First-principles data

| Crystal | System | Theory | Remark | Result |
|---|---|---|---|---|
| amorphous oxide of In and Ga in the atomic ratio 1:5 | O atom (bonded to 4 Ga; 2.67 Å from the defect) at interstitial H (charge +1; as a hydroxyl; nearest metals Ga at 2.3 Å, Ga at 2.6 Å, Ga at 2.8 Å, Ga at 2.8 Å and Ga at 2.8 Å) | HSE06 on r²SCAN geometries | such values missed their lab check; a learned potential made the glass | ¹⁷O NMR quadrupolar coupling parameter C_Q 2.30 MHz |
| Pd atom dissolved interstitially in amorphous Ni55W45 | seeded in the largest open-volume sites and relaxed, site-averaged | PBEsol on r²SCAN geometries | the same calculation in r2SCAN missed its lab check; a learned potential made the glass; other atoms move most in some hops; single hops understate the barrier to diffusion | activation energy of the lowest-barrier elementary jump 2.36 eV |
| normal spinel MgAl2O4 | Rh_Mg | hybrid DFT (HSE06) | - | zero-phonon line (ZPL) for electron capture at q = +1 4.99 eV; Franck-Condon shift dFC for capture of an electron by a center of charge +1 1.45 eV; mean energy of the phonons coupled to electron capture by a center of charge +1 81 meV; lower bound on the electron–phonon coupling strength (Huang–Rhys S) for electron capture at defect charge +1 18.0; classical activation energy for non-radiative electron capture by a centre of charge +1 2.16 eV; luminescence peak if a centre of charge +1 captures an electron radiatively 3.54 eV |
| gas-phase ligand exchange WOF4 + HN(CH3)2 → WO(N(CH3)2)F3 + HF | - | PBE0-D3(BJ)//ωB97X-D3(BJ) | the same calculation in ωB97M-V missed its lab check on activation energies | ΔH‡(298 K) relative to separated reactants on the singlet surface 20.4 kJ/mol |
| homogeneous gas-phase silylation step Al(CH3)2Cl + Si2Cl6 → Al(SiCl3)(CH3)Cl + SiCl3CH3 | - | PBE0-D3(BJ)//ωB97X-D3(BJ) | not checked against measurements | ΔrH(298 K) -23.2 kJ/mol |
| amorphous InGaZnO4 with 6.9 OH per nm² | C atom (bonded to 3 F and C; one of 2 alike) of intact adsorbed hexafluoroacetylacetone (enol), coverage 0.86 per nm² | PBEsol ΔSCF on r²SCAN+rVV10 geometries | not checked against measurements; one small patch, and a learned potential made the glass; the surface is metastable, as it has a lower form; at best metastable, as a reacted form is lower; a bond of the surface opens | C 1s core-level shift relative to C bonded to 3 F and C in gas-phase Hhfac, averaged over 2 such atoms -1.72 eV |
| SiO2(101) (α-cristobalite, 4.9 single silanols/nm²) | band of the bend of OH bonded to Hf and Si (one mode per cell) at the reacting site before the step O-HfCl3* + H2Se → O-HfCl2(SeH)* + HCl (earlier: HfCl4 binds at O-H and loses Cl as HCl), lateral cell size 1.6 nm² | rev-vdW-DF2 | not checked against measurements | IR intensity per cell with the field normal to the surface 83 km/mol |
| amorphous oxide of Ga and Zn in the atomic ratio 1:2 | Zn atom (with a share of the trapped electrons; neighbours O at 2.00, 2.13 and 2.19 Å; nearest metal Ga at 2.70 Å; 1.56 Å from the defect) at an O vacancy (charge 0; the missing O was bonded to 1 Ga and 2 Zn; nearest metals Zn at 1.6 Å, Zn at 1.6 Å, Ga at 1.6 Å, Zn at 3.3 Å and Zn at 3.4 Å) | r²SCAN ΔSCF | not checked against measurements; a learned potential made the glass | EB(Zn 2p) − ⟨EB(Zn 2p, defect-free film)⟩ 0.54 eV |
| amorphous oxide of In and Zn in the atomic ratio 2:1 | Zn atom (neighbours O at 1.83, 1.85 and 2.01 Å; nearest metal In at 2.82 Å; 3.11 Å from the defect) at interstitial H (charge +1; as a hydroxyl; nearest metals Zn at 2.5 Å, In at 2.6 Å, In at 2.7 Å, In at 3.1 Å and Zn at 3.1 Å) | LAK ΔSCF on r²SCAN geometries | not checked against measurements; a learned potential made the glass; includes a lasting rearrangement of the glass; without the cell's charged background, about 0.2 eV higher per unit of positive charge | EB(Zn 2p) − ⟨EB(Zn 2p, defect-free film)⟩ 0.74 eV |
| gas-phase insertion Ru(CH3)Cp(CO)2 + SiF2 → Ru(SiF2CH3)Cp(CO)2 | - | ωB97X-D3(BJ) | - | length of the reacting Ru–C bond in the first reactant 2.12 Å; Mayer bond order (MBO) of the reactive Ru–C bond in the first reactant 0.94; q_Hirshfeld(Ru) in the first reactant 0.33 e |
| m-ZrO2 | F_O–N_O center, charge -1, spin 1/2, on the O site with 4 Zr at a mean 2.21 Å and the O site with 3 Zr at a mean 2.09 Å, about C1 symmetry, nucleus: N with 4 Zr at 2.11 to 2.22 Å, part of the defect, 4.58 Å from the atom with the most spin | hybrid DFT (HSE06) | - | ¹⁴N isotropic hyperfine coupling constant 0.12 MHz; ¹⁴N anisotropic hyperfine constant b (A∥ = a + 2b) 0.06 MHz; ¹⁴N quadrupole coupling constant e²qQ/h 0.42 MHz; ηQ 0.06; local spin population from Voronoi analysis 0.001 electrons |
| elementary step H2O2* + Cl* ⟶ OOH* + HCl* on Cl-precovered Mo(110) at 8.9 Cl per nm² | simulation cell of 1.12 nm² in the surface plane | harmonic transition-state theory on rev-vdW-DF2 | this method missed its lab check on clean surfaces' barriers; an adsorbed state may be short-lived; only a state on top of the layer, and a chemisorbed one may have been missed; the saddle has no imaginary mode on a rigid slab; the layer rearranges into a higher form than its reference, and a lower one may exist; may be too fast, as any rise to the separated fragments isn't counted; a reactant or product has no intact minimum | log10(kf/s⁻¹) at 200 °C, per site at unit coverages 5.1; log10(kf/s⁻¹) at 300 °C, per site at unit coverages 6.1; log10(kf/s⁻¹) at 400 °C, per site at unit coverages 6.7 |